Within GGA-PBEsol, MgSc2Al9 [P4/mmm] is found to have a density of states within about 0.4 eV of the Fermi level of 0.385 states/eV per atom.
Within HSE, Li₂SiGe₃As₆ [P1, No. 1] is found to have a formation energy of -0.2 eV per atom.
Within revTPSS, a (110) slab of ZrRuIrAl [F4̄3m, No. 216] (8.8 Å thick film) is found to have a work function of 4.3 eV.
MoVPt2Se8 [P2] was studied in r²SCAN+rVV10 (remark: doubtful), where its volume equals 22 Å³ per atom.
Within r²SCAN, HfSi₂C₃ [P3m1, No. 156] is found to have a lattice constant a of 3.225 Å and a lattice constant c of 16.15 Å.
Mo₄S₂TeSe₅ [Pm, No. 6] was studied in DD-r²SCANH, where its calculated band gap equals 1.2 eV.
Within GAM, HfTe₂ [C2/m, No. 12] is found to have a calculated band gap of 0.0 eV.
rock-salt InSb [Fm3̄m, No. 225] was studied in LAK, where its calculated band gap equals 0.0 eV. As measured, InSb (ZnS type, F-43m) has a band gap of 0.17 eV (298 K).
Within r²SCAN, V3Co [Pm-3n] is found to have a volume of 12 Å³ per atom.
Pt₅Zn₂Al [Pbam, No. 55] was studied in PET-OMat-S (machine-learned potential), where its bulk modulus equals 189 GPa.
Within HSE, the V_{Se}⁰ defect (site 1 of 2) in Ba₃SSe₂ [C2/c, No. 15] (36 atoms per supercell) (remark: doubtful: a hybrid seldom loses a moment, so this one has probably kept a false state from its start) is found to have a calculated widest gap near the Fermi level of 2.763 eV, a net spin moment of the cell of 0.000 μB and a largest spin moment on one atom of 0.000 μB.
Within MACE-MPA-0 (machine-learned potential), the V_{S}⁰ defect (site 4 of 4) in CaB₂S₄ [Cc, No. 9] (42-atom supercell, referenced to the pure elements) is found to have a formation energy of 1.2 eV.
Within GGA-PBEsol, Hf substituting for Zr in ZrIr2Pd [P4/mmm] (1 in 8) is found to have a density of states within about 0.4 eV of the Fermi level of 0.674 states/eV per atom.
MgHf₅N₆ [C2/m, No. 12] was studied in r²SCAN, where its lattice constant a equals 5.491 Å, its lattice constant b equals 9.519 Å, its lattice constant c equals 5.495 Å, its density equals 12.28 g/cm³, its mean distance to the nearest neighbour equals 2.223 Å and its β of the conventional cell equals 109.5 °.
P substituting for O (site 2 of 2) in ScInO3 [R3] (1 in 24) was studied in SCAN+rVV10, where its net spin moment of the cell equals 1 μB and its largest spin moment on one atom equals 0.312 μB.
The (001) surface of FeSi2 [P4/mmm] (20.4 Å film) was studied in HSE, where its calculated band gap equals 0.0 eV. Experimentally, bulk FeSi2 (Cmce) has a band gap of 0.88 eV (thermal gap extrapolated to 0 K, intrinsic range, resistivity vs temperature).
A (101̄0) slab of Sr₂Pt₃Zn₆ [P6̄2m, No. 189] (13.3 Å thick film) was studied in HSE, where its calculated band gap equals 0.0 eV.
Within GGA-PBEsol, the (001) surface of BaRh4Sn6 [I-42m] (4.8 Å film) is found to have a work function of 4.6 eV.
Within HSE, Zr₂AlN MAX phase is found to have a density of states within about 0.4 eV of the Fermi level of 0.291 states/eV per atom.
The (110) surface of Hf5Rh4Zn [P4/mmm] (9.3 Å film) was studied in r²SCAN, where its density of states within about 0.2 eV of the Fermi level equals 0.586 states/eV per atom.
Within DFT-LDA, the Seᵢ⁰ defect in MnSe [I4̄m2, No. 119] (32 atoms per supercell) is found to have a calculated gap between filled and empty levels of 0.000 eV.
A (112̄0) slab of Au₃Ag₂In [P6̄m2, No. 187] (8.9 Å thick film) was studied in r²SCAN, where its mean distance to the nearest neighbour equals 2.803 Å, its distance between the film's outermost nuclei equals 8.547 Å and its shortest distance between two atoms equals 2.766 Å.
Within r²SCAN, a (100) slab of SrRu₂SiP [I4mm, No. 107] (6.2 Å thick film) is found to have a surface energy of 1.8 J/m².
A (110) slab of NbRh [P2₁/m, No. 11] (9.5 Å thick film) was studied in GAM (remark: doubtful: it includes the strain energy of another functional's geometry), where its surface energy equals 2.5 J/m².
The S_{Cl} defect in Sr₂CuO₂Cl [R3̄m, No. 166] (1 in every 4 substituted) was studied in r²SCAN, where its lattice constant a equals 4.005 Å, its lattice constant c equals 27.55 Å, its mean distance from the doped site to its 6 nearest neighbours equals 3.037 Å and its change in volume per atom equals -0.027 %.
The (110) surface of UAs [Pm-3m] (14.6 Å film) was studied in MACE-MPA-0 (machine-learned potential), where its surface energy equals 0.9 J/m².
LaMn₃Ge₂ [P6₃/mmc, No. 194] was studied in r²SCAN (remark: doubtful; without LO-TO splitting), where its highest zone-center phonon equals 257 cm⁻¹.
A (010) slab of TaVWSi₆ [Fmm2, No. 42] (11.9 Å thick film) was studied in r²SCAN+D3(BJ)-ATM, where its work function equals 4.3 eV.
Within r²SCAN, InGa₂P₂Sb [Cm, No. 8] is found to have an electron effective mass of 0.10 electron masses.
Ag2Cu3 [R-3m] was studied in r²SCAN+SOC (remark: doubtful: it includes the strain energy of another functional's geometry), where its formation energy equals 0.1 eV per atom.
Within SevenNet-l3i5 (machine-learned potential), MgCdZn4S2Se4 [P1] is found to have a formation energy of -0.8 eV per atom.
Within r²SCAN, the V_{Ti}⁰ defect in HfTiAsP [P6₃mc, No. 186] (32-atom supercell, referenced to the pure elements) is found to have a formation energy of 3.2 eV.